Simulation summary

Al2GaInPN3 (space group Pm, #6) was studied in MACE-MPA-0 (machine-learned potential), where its ΔEf equals -0.51 eV atom⁻¹.